r2SCAN+rVV10 run on amorphous SiO2 with 4.1 OH per nm², MoO2Cl2 adsorbed on a full inhibitor layer of butyl(dimethylamino)dimethylsilane (bound by SiMe2(nBu)(NMe2) + H* → SiC6H15* + C2H7N; 2.1 per nm²), less one molecule per cell,, 1.45 nm² cell (remark: not checked against measurements; one patch of a glass that a learned potential made; the slab has a lower form) finished: adsorption energy for molecular (undissociated) adsorption, negative if favourable = -0.69 eV
optB88-vdW//r2SCAN+rVV10 run on clean W(110) surface, MoOCl4 adsorbed on a full inhibitor layer of acetylacetone (enol) (bound by Hacac → C5H7O2* + ½ H2; 2.7 per nm²), less one molecule per cell,, 1.48 nm² cell (remark: not checked against measurements) finished: adsorption energy for molecular (undissociated) adsorption, negative if favourable = -5.43 eV
optB88-vdW//r2SCAN+rVV10 run on bare Ru(0001), bis(cyclopentadienyl)ruthenium adsorbed on a full inhibitor layer of bis(dimethylamino)dimethylsilane (bound by SiMe2(NMe2)2 → SiC6H17N2* + ½ H2; 1.9 per nm²), 1.57 nm² cell (remark: not checked against measurements) finished: adsorption energy for molecular (undissociated) adsorption, negative if favourable = -0.88 eV
rev-vdW-DF2//r2SCAN+rVV10 run on a-Al2O3 with a surface OH coverage of 7.2 per nm², dimethylbis(methylcyclopentadienyl)hafnium adsorbed, 2.22 nm² cell (remark: not checked against measurements; includes a surface proton's move; one patch of a glass that a learned potential made; the slab has a lower form) finished: adsorption energy for molecular (undissociated) adsorption, negative if favourable = -0.93 eV